{"compound": "amorphous In-Ga-Zn-O (In:Ga:Zn = 3:1:2)", "system": "O atom (bonded to 1 In and 2 Zn; 3.49 Å from the defect) at an O vacancy holding one H (charge +1; as H on metal; the missing O was bonded to 3 In and 1 Ga; nearest metals In at 2.0 Å, In at 2.2 Å, In at 2.3 Å, Ga at 2.8 Å and Zn at 3.2 Å)", "method": "HSE06 on r2SCAN geometries", "remark": "such values missed their lab check; a learned potential made the glass", "quadrupole coupling C_Q of ¹⁷O [MHz]": 4.52}
{"compound": "Si-Si cleavage by HF2⁻(aq) in SiGe modeled as the SiH2(OH)-Si(SiH3)(GeH3)2 cluster", "system": "associative attack at 1 molar etchant, with 3 more water molecules included explicitly", "method": "r2SCAN-D4/SMD//B3LYP-D4", "remark": "this method missed its lab check", "Gibbs energy of the product complex relative to the separated reactants (25 °C) [kJ/mol]": -82.1}
{"compound": "θ-CuAl2 (101)[010] STGB containing Sn substituted for Al", "system": "number of solute atoms per unit GB area = 4.34 nm⁻²", "method": "r2SCAN + Landauer transport", "remark": "this method missed its lab check on pure metals' clean boundaries; a lower structure of the clean boundary exists; may not be converged", "specific resistance added to the clean boundary's [fΩ m²]": 0.088, "specific resistance [fΩ m²]": 0.756, "mean electron reflection probability [%]": 42.5, "Landauer conductance per area [×10¹⁵ S/m²]": 0.5616}
{"compound": "intermediate in the aqueous oxidation of the Ge-H bond of Ge(OH)3-H by peracetic acid", "system": "3 further explicit waters, etchant at 1 mol/L, multistep oxidation; at this point: adduct", "method": "B3LYP-D4/C-PCM", "Ge-H distance (bond to the leaving group) [Å]": 1.533}